DFT results

| Crystal | Symmetry | Functional | Width of the energy range where the principal components of Re ε differ in sign [eV] | avg. Im ε_inter for λ from 800 to 2500 nm |
|---|---|---|---|---|
| Mg8IrZn2 | Imm2, orthorhombic | r2SCAN meta-GGA | 0.00 | 47 |